DFT results

With r2SCAN, we obtain for an O atom (bonded to 2 In and 1 Zn; 2.85 Å from the defect) at interstitial H (charge +1; as a hydroxyl; nearest metals Zn at 2.3 Å, In at 2.6 Å, In at 2.7 Å, In at 2.7 Å and In at 2.8 Å) in amorphous indium zinc oxide with an atomic In:Zn ratio of 2:1 (remark: such values missed their lab check; a learned potential made the glass; the structure isn't a minimum in HSE06) a ¹⁷O quadrupolar coupling constant C_Q of 4.65 MHz and an electric field gradient asymmetry parameter of 0.33.

Calculations on the reaction Ti-O + HCl → Ti-Cl + H-O of one molecule with one Ti-O bond in TiO2 in non-crystalline form (for one representative 2.02 Å Ti–O bond, attacked Ti coordinated by 6 O, leaving O by 3 Ti, at 101° and 138° to the breaking bond) with PBE0-D3(BJ) on r2SCAN+rVV10 geometries (remark: the same calculation in r2SCAN+rVV10 missed its lab check on reaction energies; a learned potential made the glass; other bonds change too; the search is unsure in glasses with a metal; the molecule splits at another bond first; the attacked bond doesn't fully break) yield a ΔE_r with respect to the isolated gas molecule and the empty glass host (exothermic if < 0) of 1.05 eV.

With HSE06 ΔSCF on r2SCAN geometries, we obtain for a P substitutional on Ge complexed with a missing O atom (PGe–VO) in α-quartz germanium dioxide (space group P3121, #152) (charge -1, atom: O with 1 P at 1.48 Å, part of the defect) (remark: such values missed their lab check) a binding-energy shift of the O 1s photoemission peak from its position in the defect-free material of -1.41 eV.

With r2SCAN on HSE06 geometries, we obtain for a B substitutional on Al complexed with a missing N atom (BAl–VN) in wurtzite aluminum nitride (charge 0, spin 1/2, about Cs symmetry, nucleus: Al with 3 N at 1.89 to 1.90 Å, 3.36 Å from the atom with the most spin) a ²⁷Al nuclear quadrupole coupling constant (NQCC) of 8.21 MHz and a ∫(ρ↑ − ρ↓) dV over the atom's Voronoi cell of 0.054 electrons.

With rev-vdW-DF2, we obtain for Al(dmap)(CH3)2 adsorbed on Al/Ni-terminated NiAl(110) precovered with 2.4 dmap per nm² (1.64 nm² cell, dmap: 1-dimethylamino-2-propoxide) (remark: this method missed its lab check on clean surfaces; the layer has a lower arrangement that the search missed) an adsorption energy E_ads (negative = bound) of -0.53 eV.

Calculations on a surface Si atom (bonded to 3 Si, and to Cl and Mo of the adsorbate; 0.4 Å below the adsorbate-free surface's top heavy atom) beside reacted MoCl5 (split into Cl3Mo (on Si) and 2 × Cl (on Si)) on bare Si(100) in the p(2×2) buckled-dimer reconstruction (adsorbate coverage of 0.85 per nm²) with PBEsol ΔSCF on r2SCAN+rVV10 geometries (remark: its lab check passed, but had no case like this; other products may be lower) yield a Si 2p3/2 binding energy (referenced to the vacuum level of the adsorbate-free surface, calibrated to one measured line) of 104.88 eV and a Si 2p3/2 relative binding energy (substrate line set to zero) of 0.53 eV.

Calculations on tantalum trialuminide (space group I4/mmm, #139) (D0₂₂ structure, uniaxial strain normal to (001), lateral dimensions fixed) with PBEsol (remark: not checked against measurements; in r2SCAN an instability sets in before the peak) yield a theoretical strength in uniaxial strain, taken at the first true-stress peak of 31.0 GPa and an engineering tensile strain at peak stress of 24 %.

Calculations on a Sn substitutional on Si complexed with a missing O atom (SnSi–VO) in low quartz (silica) (lowest-energy configuration for each charge state) with HSE06 (remark: the supercell may bias an open shell's anisotropy; not checked against measurements) yield an E_f(strained) − E_f(unstrained) for q = -1 at E_F = E_VBM, hydrostatic ΔV/V_0 = -1.5% of 34 meV, an E_f(strained) − E_f(unstrained) for q = -1 at E_F = E_VBM, hydrostatic ΔV/V_0 = +1.5% of -35 meV, a formation enthalpy change of the defect in charge state -1 with -2% equibiaxial strain in the (001) plane, Fermi energy at the valence-band edge of 79 meV, a formation enthalpy change of the defect in charge state -1 with +2% equibiaxial strain in the (001) plane, Fermi energy at the valence-band edge of -95 meV, a formation energy at -1% strain under [100] uniaxial stress relative to the unstrained crystal, charge state -1, energetically most favourable orientation, Fermi level at the valence band maximum of 3 meV and a formation energy at +1% strain under [100] uniaxial stress relative to the unstrained crystal, charge state -1, energetically most favourable orientation, Fermi level at the valence band maximum of -62 meV.